DFT results

- amorphous In-Zn oxide (In:Zn = 1:5), O atom (bonded to 4 Zn; 3.83 Å from the defect) at an O vacancy (charge +2; the missing O was bonded to 4 Zn; nearest metals Zn at 2.1 Å, Zn at 2.4 Å, Zn at 2.5 Å, Zn at 3.1 Å and Zn at 3.2 Å): HSE06 on r2SCAN geometries (remark: such values missed their lab check; a learned potential made the glass; includes a lasting rearrangement of the glass) ¹⁷O quadrupolar coupling constant C_Q 1.24 MHz
- wurtzite ZnO (P63mc), Mn on Zn's site, neutral, 5 unpaired electrons, 1e20 defects/cm³, 300 K, relaxation-time approximation: HSE06 (partly with r2SCAN force constants) + T-matrix and Boltzmann transport (remark: the same calculation in r2SCAN missed its lab check; leaves out scattering by the defect's spin or reorientation) phonon frequency at 50% cumulative lattice thermal conductivity 2.1 THz, phonon mean free path at 50% cumulative thermal conductivity 170 nm
- amorphous oxide with a metal composition of In:Ga:Zn = 2:1:2, Zn atom (bonded to 4 O; 2.53 Å from the defect) at two interstitial H from a split H2 (charge 0; as one H on metal and a hydroxyl; the metals nearest to either H are In at 1.9 Å, Zn at 2.4 Å, Zn at 2.4 Å, Zn at 2.5 Å and Zn at 2.5 Å): HSE06 on r2SCAN geometries (remark: such values missed their lab check; a learned potential made the glass) ⁶⁷Zn quadrupole coupling constant (C_Q) 21.5 MHz
- amorphous In-Ga-O with In:Ga = 2:1, Ga atom (neighbours O at 1.82, 1.85 and 1.86 Å; H at 1.57 Å; nearest metal Ga at 3.14 Å; 1.57 Å from the defect) at an O vacancy holding one H (charge -1; as H on metal; the missing O was bonded to 1 In and 2 Ga; nearest metals In at 1.7 Å, Ga at 1.9 Å, Ga at 2.4 Å, In at 3.2 Å and Ga at 3.4 Å): LAK on r2SCAN geometries (remark: such values missed their lab check; a learned potential made the glass; it may ionize in a larger cell; metals trap two of the electrons, and in HSE06 such forms are almost never as stable as charge +1) ⁷¹Ga C_Q 8.0 MHz, quadrupole asymmetry parameter η 0.41
- amorphous Ga-Zn oxide (Ga:Zn = 1:2), Zn atom (bonded to 4 O; 2.57 Å from the defect) at interstitial H (charge -1; as a hydroxyl; nearest metals Zn at 2.3 Å, Zn at 2.4 Å, Zn at 2.6 Å, Zn at 2.7 Å and Ga at 3.0 Å): LAK on r2SCAN geometries (remark: such values missed their lab check; a learned potential made the glass; metals trap two of the electrons, and in HSE06 such forms are almost never as stable as charge +1; includes a lasting rearrangement of the glass; the sign means little, as η is near 1) ⁶⁷Zn quadrupole coupling constant (C_Q) 30.4 MHz
- hydrogen-passivated Ge(100)-2×1 surface with a single H on every dimer atom, O atom (in Cl2MoO2; bonded to Mo) of reacted MoO2Cl2 (inserted into a surface Ge-Ge bond), at a coverage of 0.78/nm²: r2SCAN ΔSCF on r2SCAN+rVV10 geometries (remark: not checked against measurements; other products may be lower) ΔBE_initial(O 1s) vs. O bonded to Mo in MoO2Cl2(g) -0.49 eV
- ZrSiO4 (I41/amd), interstitial Mg atom: r2SCAN minimum Mg–O interatomic distance in charge state +2 1.91 angstrom, minimum Mg–O interatomic distance in charge state +1 1.93 angstrom, minimum Mg–O interatomic distance in charge state 0 1.86 angstrom
- bixbyite In2O3, substitutional Si impurity at the O site, q = +4, Si displaced from the lattice site on relaxation, similar to a vacancy–interstitial complex: r2SCAN + T-matrix (remark: not checked against measurements; the defect's scattering is probably a little low; a charged defect's resonance can depend on the cell's size) minimum resonant phonon-scattering frequency, sharp or broad, from the phase shifts δ(ω) 1.5 THz